DFT results

Within DFT-PBEsol, the (110) surface of NbW2Mo [Fm-3m] (9.0 Å film) is found to have a work function of 4.7 eV.
A film, in (112̄0) orientation, of Ba₂AuCu (about 9 Å thick, with Li for the outermost Au) was studied in DFT-HSE06, where its work function equals 2.5 eV.